Mg3ZnTe4 (space group P-43m) | G0W0 with the Wannier-Mott model (from r2SCAN) (remark: with the binding by the Wannier-Mott model) | calculated optical gap by G0W0 and the Bethe-Salpeter equation: 3.43 eV | energy of the lowest direct exciton by G0W0 and the Bethe-Salpeter equation: 3.43 eV
MnCo6Al5 (space group Cmmm), (100) surface, slab: large | DFT (r2SCAN) | adsorption energy of C by r2SCAN: 1.832 eV
Mg2HgSe3 (space group #9) | the study of doping limits (r2SCAN+rVV10, against HSE06's band edges) | n-type doping limit below the conduction-band bottom: -0.06 eV | p-type doping limit above the valence-band top: 0.32 eV | lower doping limit: -0.06 eV
YZr3N4 (space group Pm-3m), interstitial B | DFT (r2SCAN) (remark: with one N atom pushed out of its site) | volume that one added B atom takes up: 15.5 Å³